When MnS (Fm-3m) is calculated with LDA (remark: not the ground state), the magnetic moment is 2.10 Bohr magnetons per atom.
When ordered Ba₀.₅Ca₀.₅VO₃ (P4/mmm, No. 123) (lattice fixed to that of SrCaV₂O₆) is calculated with PBEsol (remark: doubtful), the magnetic moment is 0.07 Bohr magnetons per atom.
When V2Se3Te (P3m1) is calculated with PBE+D3(BJ), the magnetic moment is 0.23 Bohr magnetons per atom.
When theta-Fe₃C is calculated with WC, the magnetic moment is 1.49 Bohr magnetons per atom. Experiment gives it a saturation moment per atom of 1.2 μB (cementite, 291 K, average per Fe atom at 18 C).